First-principles data

MACE-MPA-0 (machine-learned potential) run on LaCrCl2F4 (I4/mmm), -1% biaxial strain in the (001) plane finished: E_strain = 2.790 meV/atom, average in-plane stress (tensile positive) = -1.918 GPa
PET-OMAD-S (machine-learned potential) run on ordered Sn0.5Si0.375Ge0.125 (P3m1), -1.5% biaxial strain in the (0001) plane finished: E_strain = 4.659 meV/atom, average in-plane stress (tensile positive) = -1.869 GPa
PET-OMat-S (machine-learned potential) run on Sc5Ag4Al (P4/mmm), +1.5% biaxial strain in the (100) plane finished: E_strain = 1.583 meV/atom, average in-plane stress (tensile positive) = 0.869 GPa
vdW-DF2 run on Mg3BN3 (P4/mmm), +1% uniaxial strain along [001] finished: E_strain = 0.803 meV/atom, uniaxial tensile stress (negative in compression) = 2.236 GPa